Simulation summary

Crystal	Space group	System	Method	Remark	Result
wurtzite zinc(II) oxide	-	Sb replacing Zn, net magnetization 1 μB (q = +2), 0 μB (q = +1)	DFT (r2SCAN)	one charge is never the lowest (negative U); such values missed their lab check	lattice relaxation energy in charge state +2, starting from the relaxed structure of charge state +1 0.73 eV; electron–phonon coupling strength (Huang–Rhys factor) in charge state +2, from the geometry of charge state +1 38; effective phonon energy ħΩ in charge state +2, along the +2/+1 configuration coordinate 15 meV; lattice relaxation energy in charge state +1, starting from the relaxed structure of charge state +2 0.62 eV; electron–phonon coupling strength (Huang–Rhys factor) in charge state +1, from the geometry of charge state +2 24; effective phonon energy ħΩ in charge state +1, along the +2/+1 configuration coordinate 19 meV
gas-phase reaction Hf(CH3O)3Cp + cyclo[NHSiH2NHSiH2] → Hf(NHSiH2NHSiH2OCH3)(CH3O)2Cp	-	second reactant: a molecular model of a silazane ring of two Si; surface modeled: silicon nitride	PBE0-D3(BJ)//ωB97X-D3(BJ)	not checked against measurements; the new group bends back onto the metal, which a surface may not allow; a structure keeps a stray imaginary mode	298 K reaction enthalpy -99.2 kJ mol⁻¹
aqueous-phase hydrolysis of the Si–O linkage in Si(CH3)2(OH)-OSiH3, a cluster mimicking a low-dielectric-constant organosilicate, with the assistance of NH3	-	3 extra explicit H2O, [etchant] = 1 M, associative pathway	ωB97M-V/C-PCM//B3LYP-D4	this method missed its lab check	ΔG(separated reactants → reactant complex) at 25 °C 30.8 kJ mol⁻¹; free energy ΔG of the reaction intermediate referenced to infinitely separated reactants (adduct, 25 °C) 83.4 kJ mol⁻¹; ΔG of TS2 vs. separated reactants (Si–O cleavage, 25 °C) 85.8 kJ mol⁻¹; G_rel of the product complex (25 °C, reference: infinitely separated reactants) 32.8 kJ mol⁻¹
wurtzite gallium(III) nitride	-	B–N defect pair (B_Ga–N_i), charge -1, Cs symmetry, local vibrational mode: the 5th highest of 10	DFT (r2SCAN)	may lie within the host's longitudinal optical band	harmonic vibrational frequency shift on substituting ¹⁰B for the defect's ¹¹B 3.4 cm-1; Δω_harm (¹⁴N → ¹⁵N at the defect N) -1.8 cm-1
Ge(001)-(2×1)-H surface	-	reaction BCl3(g) + H* → BCl2* + HCl(g) (exchange with a surface group; the two bonds swap partners) at a surface Sn atom next to Ge, cell cross-section 2.56 nm² parallel to the surface	r2SCAN+rVV10	-	R(B-Sn) in the transition-state geometry, new bond 2.43 Å; R(Cl-H) in the transition-state geometry, new bond 1.57 Å; transition-state interatomic distance of the Sn–H bond broken in the reaction 2.18 Å; transition-state interatomic distance of the B–Cl bond broken in the reaction 2.43 Å; minimum possible magnitude of the imaginary frequency at the saddle point 603 cm-1
Ru(CH3)F4/RuAl(110) with mixed Al/Ru termination	-	-	optB88-vdW//rev-vdW-DF2	the same calculation in rev-vdW-DF2 missed its lab check; some starts fell apart, so it may be short-lived	formation energy w.r.t. Ru(s) + CH4(g) + HF(g) + H2(g) -1.05 eV
molybdenum monocarbide	P-6m2	Os replacing C	DFT (r2SCAN)	-	net Bader charge of osmium -0.61 e; local magnetic moment on Os 0 μ_B; V_rel 16.0 Å3; shortest osmium-carbon distance 2.20 Å; shortest osmium-molybdenum distance 2.32 Å
the aqueous conversion of [NbO(H3SiO4)2(OH)(H2O)2] (distorted octahedral, singlet, ligand bound by 2 O, protonated at O ×6) to [NbO(H3SiO4)2(OH)(H2O)] (square pyramidal, singlet, ligand bound by 2 O, protonated at O ×6)	-	balanced by liquid water; ligand, in any protonation state: silicate	PBE0-D3(BJ)/SMD//B3LYP-D4 with no outer waters	not checked against measurements	ΔG⦵ at 25 °C 0.7 kJ mol⁻¹
bixbyite indium(III) oxide	Ia-3	Mn replacing In, In site of C2 symmetry, q = +2, 2 unpaired e⁻, no free-carrier scattering, nd = 1×10²⁰ cm⁻³	HSE06 (partly with r2SCAN force constants) + T-matrix and Boltzmann transport	the same calculation in r2SCAN missed its lab check on dopants that give free carriers; the defect's scattering is probably a little low; leaves out scattering by the defect's spin or reorientation	lattice contribution to thermal conductivity at 300 K including boundary scattering with Lb = 20 nm 3.18 W/(m·K); lattice contribution to thermal conductivity at 300 K including boundary scattering with Lb = 100 nm 4.96 W/(m·K); lattice contribution to thermal conductivity at 300 K including boundary scattering with Lb = 1000 nm 8.15 W/(m·K)
InAs(110) clean surface	-	reaction WF6 → WF5* + F* (dissociative adsorption), cell cross-section 1.57 nm² parallel to the surface	transition-state theory on rev-vdW-DF2//r2SCAN+rVV10	r2SCAN+rVV10 missed its lab check on barriers	log rate (base 10, s⁻¹ per free site) with the gas at 1 Torr as the initial state, at 100 °C -6.3; log rate (base 10, s⁻¹ per free site) with the gas at 1 Torr as the initial state, at 200 °C -4.7; log rate (base 10, s⁻¹ per free site) with the gas at 1 Torr as the initial state, at 300 °C -3.6; log rate (base 10, s⁻¹ per free site) with the gas at 1 Torr as the initial state, at 400 °C -2.8; log k (base 10, s⁻¹) referenced to the adsorbed state, T = 100 °C 0.6; log k (base 10, s⁻¹) referenced to the adsorbed state, T = 200 °C 3.2
adsorbate-free Cu(100)	-	surface Cu atom (bonded to 8 Cu, and to C and In of the adsorbate; 0.2 Å above the adsorbate-free surface's top heavy atom; one of 2 alike) beside reacted InMe3 (split into CH3In (on Cu) and 2 × CH3 (on Cu)), surface coverage 0.99 nm⁻²	r2SCAN on r2SCAN+rVV10 geometries	other products may be lower	Cu Bader charge (ground state) 0.14 e; Bader charge of Cu with the core hole (hole charge included) 0.63 e
amorphous InGaZnO_x (In/Ga/Zn molar ratio 3/1/1)	-	In atom (bonded to 6 O at 2.13 to 2.22 Å), sample 7, generated by quenching, no defect introduced	DFT (r2SCAN)	such values missed their lab check, which had only other elements; a learned potential made the glass	¹¹⁵In nuclear quadrupole coupling constant (C_Q) -57 MHz; EFG asymmetry parameter η 0.84
vacant O site near the interface of the HfO2/SiO2 stack on the (110) face of Si	-	0.5 Å into the amorphous SiO2 from interface 1, the upper (110) face of Si against SiO2, total charge 0, reaction: Si-Si + H2O → Si-OH + H-Si	HISS	one path at one site in one model; not checked against measurements	total-energy change from initial to final state -0.73 eV
regular Si-Ge bond near the interface of SiO2 on Ge(001)	-	0.2 Å into the amorphous SiO2 from interface 2, total charge 0, reaction: Si-Ge + HF → Si-F + H-Ge	HISS	one path at one site in one model; an end point may not be fully relaxed; more than one step, with one saddle converged; not checked against measurements	backward barrier 2.01 eV
N_ad on the (10-11) face of Ru	-	adsorbate density 10.6 N nm⁻² (7/cell), lowest-energy position of the weakest-bound atom, remaining adsorbates on the surface	rev-vdW-DF2	metastable, as a structure with two adatoms bonded lies lower	wavenumber ν̃ of the lowest of three localised nitrogen vibrations in a static lattice 304 cm-1; intermediate frequency among the three frozen-host vibrational modes of the nitrogen atom 415 cm-1; vibrational wavenumber of N in the frozen host (highest of its three modes) 431 cm-1
ferroelectric orthorhombic hafnia	-	Si–O defect pair (Si_Hf–O_i), charge -1, spin 1/2, about C1 symmetry, nucleus: Hf with 7 O at 2.03 to 2.21 Å, 3.42 Å from the atom with the most spin	hybrid DFT (HSE06)	this charge is never the stable one; the electron may be partly the host's own; the isotropic part lacks core polarization	Hf-177 isotropic HFCC -9.01 MHz; ¹⁷⁷Hf anisotropic hyperfine parameter b (A∥ = a + 2b) 1.30 MHz
amorphous Ga-Zn oxide (Ga:Zn = 1:2)	-	Zn atom (bonded to 3 O; 2.56 Å from the defect) at interstitial H (charge -1; as a hydroxyl; nearest metals Ga at 2.4 Å, Zn at 2.4 Å, Zn at 2.5 Å, Zn at 2.6 Å and Zn at 2.7 Å)	DFT (r2SCAN)	such values missed their lab check; a learned potential made the glass; metals trap two of the electrons, and in HSE06 such forms are almost never as stable as charge +1	nuclear quadrupole coupling constant C_Q of ⁶⁷Zn -12.6 MHz; EFG asymmetry parameter η 0.44
gas-phase ion-pair formation e⁻ + P(OH)(OiPr)2 → P(OiPr)2⁺ + OH⁻ + e⁻	-	-	ωB97M-V//ωB97X-D3(BJ)	not checked against measurements	minimum energy thermochemically required for the reaction at 0 K 8.71 eV
SiHI2 at Si-terminated MoSi2(112) (tetragonal polymorph) precovered by 2.4 (CH3)3CN per nm²	-	1.65 nm² of surface per periodic cell	rev-vdW-DF2	this method missed its lab check on clean surfaces; an adsorbed state may be short-lived; the clean surface's cell may differ in width	adsorption energy relative to that on the clean surface (positive = destabilized) 0.51 eV
gaseous NbO(OH)(OiPr)2⁻	-	doublet, anion of: hydroxodiisopropoxooxoniobium	ωB97X-D3(BJ)	-	minimum Nb–O distance between central atom and ligand 1.749 Å; longest Nb(center)–O(ligand) distance 2.018 Å; smallest angle between two Nb–O bonds at the same Nb atom 95 deg; widest angle at niobium between two Nb–O bonds 132 deg
(101) face of α-cristobalite (SiO2) bearing 4.9 single silanols (≡Si–OH) per square nanometre	-	reaction O-WF5* + AcOH → O-WF4(OAc)* + HF (co-reactant's ligand exchange; following O-H* + WF6 → O-WF5* + HF; the grafted W is bonded to one O of the surface), calculated in a cell of 1.63 square nanometers	rev-vdW-DF2//r2SCAN+rVV10	not checked against measurements	reactant adsorption energy (negative if bound) -0.89 eV; reaction energy after byproduct desorption, relative to the separated reactants 0.21 eV; energy of reaction ΔEr at the most favourable site studied (reactants and products both separated) 0.10 eV; reaction energy from isolated reactants to adsorbed products (before desorption) -0.29 eV; energy change on desorption of the product molecule (adsorbed → gas) 0.50 eV
I_Se-doped wurtzite CdSe (P63mc, 2.78% of Se sites, 4.9×10²⁰ cm⁻³)	-	periodic dopant array, charge state q = 0, cell fixed to the undoped r2SCAN+rVV10 lattice, no SOC	LAK on r2SCAN geometries	the same calculation in HSE06 missed its lab check	computed change in the gap between the host-like VBM and CBM on doping 0.012 eV
amorphous InGaZnO_x (In/Ga/Zn molar ratio 2/1/2)	-	O atom (bonded to 2 Ga and 1 Zn; 2.12 Å from the defect) at an O vacancy holding two H (charge +2; as one H on metal and a hydroxyl; the missing O was bonded to 2 In and 1 Zn; nearest metals In at 1.8 Å, Zn at 2.5 Å, Zn at 2.7 Å, In at 2.8 Å and Zn at 3.2 Å)	LAK on r2SCAN geometries	such values missed their lab check; a learned potential made the glass; the structure isn't a minimum in HSE06; includes a lasting rearrangement of the glass	¹⁷O quadrupole coupling constant (C_Q) 4.32 MHz
amorphous In-Zn oxide (In:Zn = 2:1)	-	Zn atom (bonded to 4 O; 3.00 Å from the defect) at interstitial H (charge -1; as H on metal; nearest metals Zn at 1.6 Å, Zn at 2.2 Å, Zn at 2.7 Å, In at 2.8 Å and Zn at 3.0 Å)	LAK on r2SCAN geometries	such values missed their lab check; a learned potential made the glass; usually not the lowest form at this charge; includes a lasting rearrangement of the glass	nuclear quadrupole coupling constant C_Q of ⁶⁷Zn 22.9 MHz